DFT results

Q: What does r²SCAN+rVV10 give for Zn2SeS in P-4m2?
A: The crystallographic density Dx is 4.82 g/cm3, the ΔE vs. competing phases is 10 meV atom⁻¹ and the cohesive energy (E_coh) is 3.18 eV atom⁻¹.

Q: What does DD-r²SCANH with spin-orbit coupling give for KNbO2 in P6_3/mmc?
A: The lowest direct band-to-band transition energy minus band gap in DD-r2SCANH is 0.34 eV.